Computed values

Calculations on the (110) surface of MgZrRhIn in F-43m (11.6 Å film) with r2SCAN meta-GGA yield an average nearest-neighbor distance of 2.719 Å, a vertical distance between the film's topmost and bottommost nuclei of 11.22 Å and a shortest interatomic distance d_min of 2.582 Å.
Calculations on a (100) slab of Au4Cu in I4/m, #87 (thickness t = 6.4 Å) with DFT (PBEsol) yield an average nearest-neighbor distance of 2.695 Å, a vertical distance between the film's topmost and bottommost nuclei of 5.574 Å and a shortest interatomic distance d_min of 2.664 Å.